Computed values

According to r2SCAN+rVV10, monoclinic potassium gold hafnium telluride (KAuHfTe3) (P2_1/m) has an energy above the convex hull of 0.0 meV atom⁻¹, a cohesive energy (E_coh) of 4.03 eV atom⁻¹, a theoretical density of 7.41 g/cc and a formation energy with SOC of -0.862 eV atom⁻¹.
According to r2SCAN+rVV10, monoclinic lithium thallium lead chloride (LiTlPbCl4) (P2_1/m) has an E_form of -1.5 eV atom⁻¹.
According to DFT (r2SCAN), tetragonal La-Pt-Au-Sn compound La2Pt4AuSn3 (P-4m2) has an interband imaginary permittivity ε″ at 0.5 eV of 60, an interband imaginary permittivity ε″ at 0.75 eV of 43, an interband imaginary permittivity ε″ at 1 eV of 29, an interband imaginary permittivity ε″ at 1.25 eV of 21, an interband imaginary permittivity ε″ at 1.5 eV of 15 and an interband imaginary permittivity ε″ at 2 eV of 15.
According to r2SCAN+U, orthorhombic bismuth iron oxide (Bi12FeO20) (I222) has an effective valence band density of states (300 K) of 3.1e+20 cm⁻³, a VB1–VB2 splitting in the spin channel of the VBM of 0.01 eV and a ΔE to VB top of opposite spin of 0.08 eV.
At the r2SCAN+rVV10 level, triclinic sodium copper neptunium chloride (NaCu2NpCl8) (P-1) shows a Cu atomic magnetic moment μ(Cu) of -0.36 μ_B and a Np atomic magnetic moment μ(Np) of 2.85 μ_B.
At the DFT (r2SCAN) level, orthorhombic Pd-Ag-Ga compound PdAgGa4 (Fddd) shows a gallium 4p occupation number per atom of 2.0 and an EF-referenced center of mass of the occupied Ga 4p partial DOS of -3.77 eV.
According to DFT (r2SCAN), Sc3Cu3Ge2Si (P-62m) has a mean interband ε″ (800–2500 nm) of 25.
At the DFT (r2SCAN) level, the Mössbauer hyperfine parameters of 119Sn in tetragonal copper tin oxide (Cu3SnO4) (I-42m) shows a Sn Mössbauer isomer shift with respect to CaSnO3 or SnO2 of 0.77 mm/s, a quadrupole splitting ΔEQ of Sn of -0.50 mm/s, a Vzz at the Sn nucleus of 5.98 ×10²¹ V/m² and an electric field gradient asymmetry η at the tin nucleus of 0.00.
At the DFT (r2SCAN) level, Mg4Cu2Zn3 (C2/m) shows a bulk modulus B0 of 65 GPa.
At the r2SCAN+rVV10 level, K2Ce3S6 (C2/m) shows an E_form of -2.1 eV atom⁻¹.
At the hybrid DFT (HSE06) level, monoclinic rubidium lithium mercury fluoride (RbLiHgF4) (P2_1/m) shows a calculated min. direct gap of 4.51 eV, a calculated Eg (with SOC) of 4.37 eV and a calculated spin-orbit-corrected direct band-gap energy of 4.37 eV.
According to DFT (r2SCAN), tetragonal Mg-Ag-Au compound Mg3AgAu2 (P4/mmm) has an ε′(633 nm) of -30 and an optical dielectric constant (imaginary part, 633 nm) of 17.
At the r2SCAN+rVV10 level, triclinic C6H7K2NO9S (P-1) shows an elastic stiffness C24 of -2.2 GPa, an elastic stiffness C25 of -1.3 GPa, an elastic stiffness C26 of 0.4 GPa, an elastic stiffness C34 of -4.9 GPa, an elastic stiffness C35 of -3.2 GPa and an elastic stiffness C36 of 0.2 GPa.
According to r2SCAN+rVV10, K3Pb2USe6 (C2/m) has a distance between the nearest uranium and selenium atoms of 2.78 Å, a distance between the nearest lead and selenium atoms of 3.06 Å and a distance between the nearest potassium and selenium atoms of 3.23 Å.
At the r2SCAN+rVV10 level, monoclinic rhodium iridium telluride (RhIrTe4) (P2/m) shows a shear modulus of 25.6 GPa, a Young's modulus of 67.3 GPa, a Poisson's coefficient ν of 0.32, a theoretical density of 9.22 g/cc, a bulk modulus of 55.5 GPa and a universal anisotropic index of 1.3.
According to r2SCAN+rVV10 shifted to the HSE06 gap, monoclinic rubidium promethium holmium telluride (Rb3Pm2HoTe6) (C2/m) has a zero-frequency electronic refractive index of 2.48, an electronic part of the relative permittivity (εel) of 6.14, a real refractive index (589 nm) of 2.79, a static electronic birefringence of 0.164, a refractive-index anisotropy at 589 nm of 0.304 and a direct-transition absorption onset at α = 1 × 10⁴ cm⁻¹ of 2.75 eV.